Simulation summary

Within r²SCAN+rVV10, the neutral P_Rh defect in CaRhCoP₂ [I-4m2, No. 119] (25-atom cell, μi = μi(pure element)) (remark: doubtful: it includes the strain energy of another functional's geometry) is found to have an E_f of 3.32 eV.
The Ga_Sn defect (site 1 of 3) in Sn₃PtS₄Se₄ [P3m1, No. 156] (substitution level 1/9) was studied in r²SCAN+rVV10, where its a-axis lattice constant equals 3.697 angstrom, its lattice parameter c equals 23.10 angstrom, its average bond length at the dopant site (6 nearest neighbors) equals 2.591 angstrom and its volume change per atom equals -2.348 %.
A neutral H interstitial in In7P5Sb2 [P1] (28-atom cell) was studied in r2SCAN meta-GGA, where its maximum atomic displacement in the host lattice equals 0.468 angstrom.
The neutral Hᵢ defect in titanium orthosilicate (TiSiO₄) [F-43m, No. 216] (24-atom supercell) was studied in DFT (PBEsol), where its net μ_spin per cell equals 1 μ_B and its max. atomic spin moment ms equals 0.918 μ_B.
A (110)-oriented surface of Sc₃PtNi₂ [P4/mmm, No. 123] (slab thickness = 9.0 Å) was studied in DFT (PBEsol), where its DOS near EF (about ±0.2 eV) equals 0.593 states/eV per atom.
The (010) surface of Sc7Ge2Te2 [Imm2] (6.9 Å film) was studied in DFT (PBEsol), where its DOS near EF (about ±0.2 eV) equals 1.359 states/eV per atom.
BaSeAsPO₈ [Cm, No. 8] was studied in DFT (PBEsol), where its formation enthalpy equals -1.74 eV/atom.
Within HSE06 hybrid DFT, a (100)-oriented surface of MoNi₈ [I4/mmm, No. 139] (slab thickness = 14.9 Å) (remark: doubtful: it includes the strain energy of another functional's geometry) is found to have a γ_surf of 2.46 J/m2.